Computed values

hexagonal SrPtP (P-6m2)
functional: DFT-r2SCAN
avg. Bader charge (Sr): 1.45 e
avg. Bader charge (Pt): -0.88 e
avg. Bader charge (P): -0.57 e

rhombohedral MnScSe3 (R-3)
functional: DFT-r2SCAN
avg. Bader charge (Mn): 1.21 e
avg. Bader charge (Sc): 1.78 e
avg. Bader charge (Se): -1.00 e

orthorhombic LaY3V4O16 (C222)
functional: DFT-r2SCAN
avg. Bader charge (La): 2.24 e
avg. Bader charge (Y): 2.32 e
avg. Bader charge (V): 2.27 e
avg. Bader charge (O): -1.14 e

tetragonal CrPaF6 (I4/mmm)
functional: r²SCAN+U
avg. Bader charge (Cr): 1.68 e
avg. Bader charge (Pa): 2.91 e
avg. Bader charge (F): -0.77 e

monoclinic Sc4CAs (C2/c)
functional: DFT-r2SCAN
avg. Bader charge (Sc): 1.19 e
avg. Bader charge (C): -2.48 e
avg. Bader charge (As): -2.29 e

tetragonal MgAl (P4/mmm)
functional: DFT-r2SCAN
avg. Bader charge (Mg): 1.48 e
avg. Bader charge (Al): -1.48 e

hexagonal Zn3InGa3 (P63/mmc)
functional: DFT-r2SCAN
avg. Bader charge (Zn): -0.05 e
avg. Bader charge (In): 0.25 e
avg. Bader charge (Ga): -0.03 e

AgMnSe2 (P-3m1)
functional: DFT-r2SCAN
avg. Bader charge (Ag): 0.42 e
avg. Bader charge (Mn): 1.18 e
avg. Bader charge (Se): -0.80 e